First-principles data

1. bare InSb(110) surface, reaction PH3(g) → PH2* + H* (dissociative adsorption; PH2 goes to the In atom and H to the Sb atom) at two bonded surface atoms (bare In and bare Sb), 1.80 nm² cell: r2SCAN+rVV10 Bader atomic charge Q(Sb) of the reacting atom in the transition-state structure -0.37 e, Bader atomic charge Q(In) of the reacting atom in the transition-state structure 0.58 e, Bader atomic charge Q(P) of the reacting atom in the transition-state structure 0.78 e, Bader atomic charge Q(H) of the reacting atom in the transition-state structure -0.08 e